We ran HSE06+D3 on CaSc2Se4 in R-3m and found that its magnetic moment per atom is 0.00 μB/atom.
We ran HSE06 on Ba2TeSe5 in Cmm2 and found that its calculated direct band gap is 1.85 eV and its calculated SOC-corrected band gap is 1.83 eV.
We ran r2SCAN on PbCeSi2O8 in I-4m2 and found that its shear modulus is 58 GPa and its Young's modulus is 155 GPa.
We ran r2SCAN on the (001) K2InGaS4 surface in C2/c and found that its ionization potential is 5.73 eV.
We ran optB88-vdW on 2H-NbSe2 in P6_3/mmc and found that its ρ is 6.26 g/cm3, its ΔE vs. competing phases is -42 meV/atom and its density of states at the Fermi energy is 0.99 per eV per atom. Measurements on it find a density of 6.3 g/cm³ (2H).
When Sr3ThAl8 in Pmma is calculated with r2SCAN, the shear modulus is 39 GPa and the Young's modulus is 94 GPa.
When PbCd15Ge16N32 in P1 is calculated with r2SCANh, the volume per atom is 13.1 Å³ per atom.
When Li2MgSiTe2Se2 in Pc is calculated with derived from HSE06, and from the study of doping limits (r2SCAN, against HSE06's band edges), the energy difference between the n-type and p-type doping limits is 0.74 eV.
When Ni4GaGe3 in P2_1/m is calculated with r2SCAN, the volume per atom is 13.2 Å³ per atom.
We ran r2SCAN+rVV10 on In2Te2S in Imm2 and found that its bulk modulus B is 25 GPa.
We ran r2SCAN on the (013) Co2Si-type Ni2Ge surface (NSP calculation) and found that its surface energy is 1.50 J m-2.
We ran r2SCAN on the (331) Mg4As2Se surface in Fd-3m (remark: perhaps lowered by a distortion) and found that its surface energy is 0.79 J m-2.
When VCrFeCo3 in P3m1 is calculated with r2SCAN, the shear modulus is 118 GPa and the Young's modulus is 293 GPa.
When HgCdZn(SH)S2Cl in Pm is calculated with HSE06+D3, the calculated band gap is 2.52 eV.
When LiHg2InS4 in I-4 is calculated with r2SCAN+rVV10, the magnetic moment per atom is 0.00 μB/atom.
We ran r2SCAN on L10 NiZn and found that its shear modulus is 71 GPa and its Young's modulus is 186 GPa.
We ran r2SCAN on Y(BF4)3 in P6_3/m and found that its ρ is 3.03 g/cm3, its ΔE vs. competing phases is -46 meV/atom and its atomization energy per atom is 5.49 eV per atom.
When GaVI2Br in Cmcm is calculated with r2SCAN+rVV10, without spin-orbit coupling, averaged at 300 K, over all directions, the avg. mh* is 1.67 m_e.
We ran r2SCAN+rVV10 on the (11-20) Cs3As surface in P6_3cm and found that its surface energy is 0.23 J m-2.
When the (103) surface of ScCo2Si2 in I4/mmm (no spin) is calculated with r2SCAN, the work function φ is 4.46 eV.
When CsLaTe2 in C2/m is calculated with r2SCAN+rVV10, the Wulff-averaged surface energy is 0.32 J m-2, the percentage of total facet area from the dominant form in the equilibrium morphology is 43 %, the ECS flatness is 1.21, the elongation of the Wulff polyhedron is 1.39, the degree of sphericity of the equilibrium crystal habit is 0.81 and the formation energy of a 5 nm nanoparticle is -1.587 eV per atom.
When Ba2HoBiO6 in R-3 is calculated with r2SCAN, the heat of formation is -2.70 eV per atom.
When Ti6Al2Sn2N3 in R-3m is calculated with r2SCAN, the ρ is 5.49 g/cm3, the atomization energy per atom is 5.42 eV per atom and the density of states at the Fermi energy is 0.515 per eV per atom.
We ran r2SCAN+U on HgCrO4 in C2/c and found that its magnetic moment per atom is 0.00 μB/atom.